{"formula": "decomposition of adsorbed Mo(N(CH₃)₂)4 to adsorbed Mo(CH₃NCH₂)(N(CH₃)₂)3 and adsorbed H on molybdenum (110) precovered with 11.4 silicon atoms per square nanometer", "case": "supercell area of 1.75 nm²", "xc": "r²SCAN+rVV10//rev-vdW-DF2", "remark": "the same calculation in rev-vdW-DF2 missed its lab check on clean surfaces' barriers", "transition-state energy relative to the gas-phase reactant [eV]": -1.14}